DFT results

compound; space group; method; result
GaCuIBr3; P1; r²SCAN + spin-orbit coupling; "valence split off energy 0.11 eV; valence spin splitting 0.00 meV; valence spin splitting coefficient α 0.07 eV Å; conduction spin splitting 5 meV; conduction spin splitting coefficient α 0.21 eV Å"
zinc gallium telluride; P-42m; r²SCAN + spin-orbit coupling; "valence split off energy 0.82 eV; valence spin splitting 0.00 meV; valence spin splitting coefficient α 0.19 eV Å; conduction spin splitting 37 meV; conduction spin splitting coefficient α 0.85 eV Å"
InMg2LiTe4; I-42m; r²SCAN + spin-orbit coupling; "valence split off energy 0.82 eV; valence spin splitting 0.00 meV; conduction spin splitting 0.00 meV; conduction spin splitting coefficient α 0.13 eV Å"
SrRa2TeO6; Fm-3m; r²SCAN + spin-orbit coupling; "valence split off energy 0.018 eV; valence spin splitting 0.00 meV; valence spin splitting coefficient α 0.00 eV Å; conduction spin splitting 0.00 meV; conduction spin splitting coefficient α 0.00 eV Å"
Ga2GeTe; I-42d; r²SCAN + spin-orbit coupling; "valence split off energy 0.52 eV; valence spin splitting 0.00 meV; valence spin splitting coefficient α 0.08 eV Å; conduction spin splitting 0.00 meV; conduction spin splitting coefficient α 0.09 eV Å"
Ba3Se2S; P-3m1; r²SCAN + spin-orbit coupling; "valence split off energy 0.34 eV; valence spin splitting 0.00 meV; valence spin splitting coefficient α 0.00 eV Å; conduction spin splitting 0.00 meV; conduction spin splitting coefficient α 0.00 eV Å"
kesterite-type copper zinc germanium selenide; -; r²SCAN + spin-orbit coupling; "valence split off energy 0.15 eV; valence spin splitting 0.00 meV; valence spin splitting coefficient α 0.13 eV Å; conduction spin splitting 0.00 meV; conduction spin splitting coefficient α 0.15 eV Å"
RhSrLiF6; P312; r²SCAN + spin-orbit coupling; "valence split off energy 0.24 eV; valence spin splitting 37 meV; conduction spin splitting 15 meV"
CdZnGe2As4; I-4; r²SCAN + spin-orbit coupling; "valence split off energy 0.31 eV; valence spin splitting 2 meV; valence spin splitting coefficient α 0.24 eV Å; conduction spin splitting 0.00 meV"
half-Heusler InLiSi; -; r²SCAN + spin-orbit coupling; "valence split off energy 0.10 eV; valence spin splitting 0.00 meV; conduction spin splitting 0.00 meV; conduction spin splitting coefficient α 0.18 eV Å"
Ga2MgSiAs4; I-42m; r²SCAN + spin-orbit coupling; "valence split off energy 0.30 eV; valence spin splitting 1 meV; valence spin splitting coefficient α 0.12 eV Å; conduction spin splitting 0.00 meV"
Zn2MgSe3; Cc; r²SCAN + spin-orbit coupling; "valence split off energy 0.37 eV; valence spin splitting 0.00 meV; conduction spin splitting 0.00 meV"
Sc2YLi3Te6; C2/m; r²SCAN + spin-orbit coupling; "valence split off energy 0.93 eV; valence spin splitting 0.00 meV; valence spin splitting coefficient α 0.00 eV Å; conduction spin splitting 0.00 meV; conduction spin splitting coefficient α 0.00 eV Å"
ordered Mg0.5Cd0.5Se; P3m1; r²SCAN + spin-orbit coupling; "valence split off energy 0.37 eV; valence spin splitting 0.00 meV; conduction spin splitting 0.00 meV; conduction spin splitting coefficient α 0.19 eV Å"
Rb6SeBr2Cl2; C2/m; r²SCAN + spin-orbit coupling; "valence split off energy 0.26 eV; valence spin splitting 0.00 meV; valence spin splitting coefficient α 0.00 eV Å; conduction spin splitting 0.00 meV; conduction spin splitting coefficient α 0.00 eV Å"
Cu2BaSe2; I4/mmm; r²SCAN + spin-orbit coupling; "valence split off energy 0.18 eV; valence spin splitting 0.00 meV; valence spin splitting coefficient α 0.00 eV Å; conduction spin splitting 0.00 meV; conduction spin splitting coefficient α 0.00 eV Å"
chalcopyrite magnesium germanium arsenide; -; r²SCAN + spin-orbit coupling; "valence split off energy 0.29 eV; valence spin splitting 3 meV; valence spin splitting coefficient α 0.18 eV Å; conduction spin splitting 0.00 meV"
AlCd2AgTe4; I-42m; r²SCAN + spin-orbit coupling; "valence split off energy 0.71 eV; valence spin splitting 13 meV; valence spin splitting coefficient α 0.28 eV Å; conduction spin splitting 0.00 meV"
AcKTe2; R-3m; r²SCAN + spin-orbit coupling; "valence split off energy 0.86 eV; valence spin splitting 0.00 meV; valence spin splitting coefficient α 0.00 eV Å; conduction spin splitting 0.00 meV; conduction spin splitting coefficient α 0.00 eV Å"
Ca8As5I; I-4; r²SCAN + spin-orbit coupling; "valence split off energy 0.26 eV; valence spin splitting 0.00 meV; conduction spin splitting 2 meV"
AgYCaSe2S; Cmcm; r²SCAN + spin-orbit coupling; "valence split off energy 0.19 eV; valence spin splitting 0.00 meV; valence spin splitting coefficient α 0.00 eV Å; conduction spin splitting 0.00 meV; conduction spin splitting coefficient α 0.00 eV Å"
MgH2Cl2; C2/m; r²SCAN + spin-orbit coupling; "valence split off energy 0.13 eV; valence spin splitting 0.00 meV; valence spin splitting coefficient α 0.00 eV Å; conduction spin splitting 0.00 meV; conduction spin splitting coefficient α 0.00 eV Å"
WBe4O7; F-43m; r²SCAN + spin-orbit coupling; "valence split off energy 0.011 eV; valence spin splitting 0.00 meV; conduction spin splitting 0.00 meV"
Na3PS4; I-43m; r²SCAN + spin-orbit coupling; "valence split off energy 0.046 eV; valence spin splitting 0.00 meV; conduction spin splitting 0.00 meV"